With r²SCAN, averaged at 300 K, we obtain for Sr2ZnSi2O7 (P-421m) an avg. m_h* of 2.79 mₑ.
With r²SCAN+rVV10, averaged at 300 K, we obtain for YBiOS2 (P4/nmm) an avg. m_h* of 0.17 mₑ.
Calculations on monoclinic GeSi2N4 (P2_1/m, monoclinic) with a calculation of effective masses (r²SCAN on HSE06's structure, without spin-orbit coupling) yield an avg. m_h* of 1.30 mₑ, an electron density-of-states effective mass of 0.45 mₑ, an electron effective mass in the lightest direction of 0.34 mₑ, a maximum directional electron effective mass of 0.74 mₑ, an energy of the next band above the CBM at the same k-point, relative to the CBM of 0.34 eV and a m*_DOS,h of 2.03 mₑ.
Calculations on monoclinic ZrMo2O8 (C2/m, monoclinic) with r²SCAN+rVV10, averaged at 300 K yield an avg. m_h* of 3.03 mₑ.
Calculations on orthorhombic Hg2TeO3 (Pma2, orthorhombic) with r²SCAN+rVV10, averaged at 300 K yield an avg. m_h* of 0.86 mₑ.
Calculations on cubic PtSnS (P2_13, cubic) with r²SCAN+rVV10, averaged at 300 K yield an avg. m_h* of 0.38 mₑ.
With r²SCAN+rVV10, averaged at 300 K, we obtain for monoclinic RbFeSe2 (C2/c, monoclinic) an avg. m_h* of 1.09 mₑ.
Calculations on hexagonal ordered W0.5Mo0.5Te2 (P-6m2, hexagonal) with a calculation of effective masses (r²SCAN on HSE06+D3's structure, without spin-orbit coupling) yield an avg. m_h* of 1.35 mₑ, an electron density-of-states effective mass of 1.42 mₑ, an electron effective mass in the lightest direction of 0.36 mₑ, a maximum directional electron effective mass of 0.49 mₑ, an energy of the next band above the CBM at the same k-point, relative to the CBM of 0.79 eV and a m*_DOS,h of 1.45 mₑ.
With r²SCAN, averaged at 300 K, we obtain for cubic BeGa2O4 (Fd-3m, cubic) an avg. m_h* of 3.50 mₑ.
With a calculation of effective masses (r²SCAN on HSE06's structure, without spin-orbit coupling), we obtain for rhombohedral Mg3GaN3 (R3m, rhombohedral) an avg. m_h* of 4.10 mₑ, an electron density-of-states effective mass of 0.19 mₑ, an electron effective mass in the lightest direction of 0.18 mₑ, a maximum directional electron effective mass of 0.21 mₑ, an energy of the next band above the CBM at the same k-point, relative to the CBM of 2.76 eV and a m*_DOS,h of 9.26 mₑ.
With r²SCAN, averaged at 300 K, we obtain for Zn3(BO3)2 (C2/c) an avg. m_h* of 2.57 mₑ.
With r²SCAN, averaged at 300 K, we obtain for AcZnSnH (P3m1) an avg. m_h* of 0.14 mₑ.
With r²SCAN+rVV10, averaged at 300 K, we obtain for orthorhombic ordered CrSeI0.5Br0.5 (Ama2, orthorhombic) an avg. m_h* of 0.31 mₑ.
With r²SCAN+rVV10, averaged at 300 K, we obtain for rhombohedral BiBr3 (R-3c, rhombohedral) an avg. m_h* of 0.38 mₑ.
Calculations on rhombohedral ordered In0.5Ga0.5SiTe3 (R3, rhombohedral) with r²SCAN+rVV10, averaged at 300 K yield an avg. m_h* of 0.56 mₑ.
Calculations on antiferroelectric PbZrO3 with r²SCAN, averaged at 300 K yield an avg. m_h* of 0.87 mₑ.
Calculations on monoclinic Zn2As3Br (Cc, monoclinic) with a calculation of effective masses (r²SCAN on HSE06's structure, without spin-orbit coupling) yield an avg. m_h* of 0.87 mₑ, an electron density-of-states effective mass of 0.82 mₑ, an electron effective mass in the lightest direction of 0.37 mₑ, a maximum directional electron effective mass of 0.87 mₑ, an energy of the next band above the CBM at the same k-point, relative to the CBM of 0.05 eV and a m*_DOS,h of 1.65 mₑ.
With r²SCAN+rVV10, averaged at 300 K, we obtain for LiBiOS (P4/nmm) an avg. m_h* of 0.15 mₑ.
With r²SCAN+rVV10, averaged at 300 K, we obtain for Al2Te5 (C2/m) an avg. m_h* of 0.51 mₑ.
Calculations on orthorhombic BaHfSe3 (Pnma, orthorhombic) with r²SCAN+rVV10, averaged at 300 K yield an avg. m_h* of 0.63 mₑ.
Calculations on rhombohedral La2MgSnO6 (R-3, rhombohedral) with r²SCAN, averaged at 300 K yield an avg. m_h* of 2.05 mₑ.
With r²SCAN+rVV10, averaged at 300 K, we obtain for Cs2Hg3Se4 (Ibam) an avg. m_h* of 2.77 mₑ.
Calculations on monoclinic NiCr2Se2S2 (C2/m, monoclinic) with r²SCAN, averaged at 300 K yield an avg. m_h* of 0.87 mₑ.
Calculations on tetragonal CaHI (P4/nmm, tetragonal) with r²SCAN, averaged at 300 K yield an avg. m_h* of 0.75 mₑ.
Calculations on rhombohedral InSeBr (R3m, rhombohedral) with a calculation of effective masses (r²SCAN on HSE06+D3's structure, without spin-orbit coupling) yield an avg. m_h* of 1.22 mₑ, an electron density-of-states effective mass of 0.92 mₑ, an electron effective mass in the lightest direction of 0.40 mₑ, a maximum directional electron effective mass of 0.50 mₑ, an energy of the next band above the CBM at the same k-point, relative to the CBM of 3.00 eV and a m*_DOS,h of 4.07 mₑ.
Calculations on orthorhombic LuAlGeO5 (Pbam, orthorhombic) with r²SCAN, averaged at 300 K yield an avg. m_h* of 4.21 mₑ.
With r²SCAN, without spin-orbit coupling, averaged at 300 K, we obtain for Ca3AsN (Pnma) an avg. m_h* of 0.53 mₑ.
With r²SCAN, averaged at 300 K, we obtain for PbInBr3 (R-3) an avg. m_h* of 0.97 mₑ.
Calculations on trigonal NaLi2Zn3Sb3 (P3m1, trigonal) with r²SCAN, averaged at 300 K yield an avg. m_h* of 0.26 mₑ.
With r²SCAN, averaged at 300 K, we obtain for tetragonal Y2Th3MoO12 (P4/nbm, tetragonal) an avg. m_h* of 1.78 mₑ.
With r²SCAN+U+rVV10, averaged at 300 K, we obtain for orthorhombic Ag2MnCl4 (Cmmm, orthorhombic) an avg. m_h* of 0.80 mₑ.
With r²SCAN, averaged at 300 K, we obtain for rhombohedral Lu3GaO6 (R-3, rhombohedral) an avg. m_h* of 3.21 mₑ.